DFT results

compound  symmetry  functional  result
Pb2NbSnO6  P4/mmm  BLYP  formation energy from the elements -1.80 eV atom⁻¹
Hg$_3$Zn$_2$S$_3$Se$_2$  Cm  r2SCAN  m$_e$* 0.06 m_e
LuBiAl$_2$O$_6$  Fm-3m  r2SCAN  formation energy from the elements -2.75 eV atom⁻¹
Ba2AlNbO6  P4/mmm  PBE  volume 13.2 A^3/atom